DFT results

compound, system, method, remark, result
3C-silicon carbide, "Ni interstitial defect (Niᵢ), uncharged", HSE06 (partly with r2SCAN force constants) + T-matrix and Boltzmann transport, the same calculation in r2SCAN missed its lab check; may not be converged in the phonon mesh, "lattice contribution to the thermal conductivity at 300 K with 1 × 10¹⁷ defects per cm³ 538 W m⁻¹ K⁻¹; κph (T = 300 K, n_def = 1 × 10¹⁸ cm⁻³) 514 W m⁻¹ K⁻¹; lattice thermal conductivity (LTC) with 1 × 10^19 defects/cm^3 at T = 300 K 422 W m⁻¹ K⁻¹; κ_latt(300 K) at a defect concentration of 1×10²⁰ cm⁻³ 245 W m⁻¹ K⁻¹; lattice thermal conductivity κL (300 K, 1e21 defects/cm³) 92.4 W m⁻¹ K⁻¹"
third intermediate in the aqueous cleavage of the Si-N bond of Si(NH2)F2-NH2 (a cluster model of silicon nitride) by HF, "3 further explicit waters, etchant at 1 mol/L, associative path; at this point: adduct", ωB97M-V/SMD//B3LYP-D4, -, Wiberg bond index of the Si–N bond to the leaving group 0.47; q_IAO(central Si) 1.96 e; IAO charge q(N) of the leaving atom -0.77 e; bond order (Wiberg) of the new Si–O linkage 0.82
gas-phase dissociative electron attachment e⁻ + Pd(allyl) → Pd⁻ + allyl, -, ωB97M-V//ωB97X-D3(BJ), not checked against measurements, thermodynamic energy threshold E_thr at 0 K 1.26 eV
"amorphous mixed oxide of indium, gallium and zinc in the atomic proportions 1:2:1", "O atom (bonded to 3 Ga; 3.87 Å from the defect) at an O vacancy (charge 0; the missing O was bonded to 3 In; nearest metals In at 1.8 Å, In at 2.0 Å, In at 2.6 Å, Ga at 3.4 Å and Ga at 4.0 Å)", LAK on r2SCAN geometries, such values missed their lab check; a learned potential made the glass; includes a lasting rearrangement of the glass, oxygen-17 quadrupolar coupling C_Q 5.60 MHz